{"compound": "Mg2Sc3Pd4", "space_group": "P-3m1", "method": "hybrid DFT (HSE06)", "density of states within about 0.2 eV of the Fermi level [states/eV per atom]": 0.572}
{"compound": "(001)-oriented Ir2Si surface", "space_group": "Pnma", "system": "11.5 Å film", "method": "hybrid DFT (HSE06)", "density of states within about 0.2 eV of the Fermi level [states/eV per atom]": 0.417}
{"compound": "Mg2In7", "space_group": "P-31m", "system": "(10-11) surface, 8.4 Å film", "method": "DFT (PBEsol)", "remark": "doubtful", "density of states within about 0.2 eV of the Fermi level [states/eV per atom]": 0.422}
{"compound": "(100)-oriented BaPt2GeBi surface", "space_group": "P2_1/m", "system": "9.5 Å film", "method": "DFT (PBEsol)", "density of states within about 0.2 eV of the Fermi level [states/eV per atom]": 0.533}
{"compound": "(11-20)-oriented SrAu2Cu surface", "space_group": "R-3m", "system": "11.1 Å film", "method": "r2SCAN+SOC", "density of states within about 0.2 eV of the Fermi level [states/eV per atom]": 0.294}
{"compound": "Ca2Ga3Al", "system": "slab cut parallel to the (010) plane, about 9 Å thick (on the ordered crystal's own axes), with Zn for the outermost Al", "method": "DFT (r2SCAN)", "density of states within about 0.2 eV of the Fermi level [states/eV per atom]": 0.506}
{"compound": "FeNi6", "space_group": "R-3", "method": "DFT (PBEsol)", "density of states within about 0.2 eV of the Fermi level [states/eV per atom]": 1.173, "spin polarisation near the Fermi level [%]": -70.91, "shear modulus (Hill average) [GPa]": 106.3, "Young's modulus (Hill average) [GPa]": 275.7, "elastic constant C11 [GPa]": 398.6, "elastic constant C12 [GPa]": 157.4}
{"compound": "(100)-oriented Ru3Rh surface", "space_group": "Imm2", "system": "8.1 Å film", "method": "SOGGA", "density of states within about 0.2 eV of the Fermi level [states/eV per atom]": 1.542}
{"compound": "Ag3Sn", "system": "slab cut parallel to the (0001) plane, about 7 Å thick, with Pb for the outermost Sn", "method": "DFT (LDA)", "remark": "doubtful", "density of states within about 0.2 eV of the Fermi level [states/eV per atom]": 0.416}
{"compound": "Y6GaAs2", "system": "slab cut parallel to the (10-10) plane, about 14 Å thick (on the ordered crystal's own axes), with La for the outermost Y", "method": "DFT (PBEsol)", "density of states within about 0.2 eV of the Fermi level [states/eV per atom]": 1.387}
{"compound": "TaW4Mo4", "system": "(100) film, about 10 Å thick (on the ordered crystal's own axes), with Nb for the outermost Mo", "method": "BEEF-vdW", "density of states within about 0.2 eV of the Fermi level [states/eV per atom]": 0.756}
{"compound": "(100)-oriented Zr2ZnN surface", "space_group": "Cmcm", "system": "4.9 Å film", "method": "DFT (PBEsol)", "density of states within about 0.2 eV of the Fermi level [states/eV per atom]": 0.907}
{"compound": "(100)-oriented Fe2Pd8Ag surface", "space_group": "C2/m", "system": "6.6 Å film", "method": "hybrid DFT (HSE06)", "density of states within about 0.2 eV of the Fermi level [states/eV per atom]": 0.291, "spin polarisation near the Fermi level [%]": -33.58}
{"compound": "(110)-oriented Ti3Mo2Pt surface", "space_group": "P4/mmm", "system": "4.4 Å film", "method": "HISS", "density of states within about 0.2 eV of the Fermi level [states/eV per atom]": 0.959}
{"compound": "(11-20)-oriented Sc2PBi surface", "space_group": "R-3m", "system": "7.6 Å film", "method": "BEEF-vdW", "density of states within about 0.2 eV of the Fermi level [states/eV per atom]": 0.345}
{"compound": "(110)-oriented Ti2NbRh3 surface", "space_group": "P4/mmm", "system": "4.1 Å film", "method": "rMS-RPBEl", "density of states within about 0.2 eV of the Fermi level [states/eV per atom]": 1.105}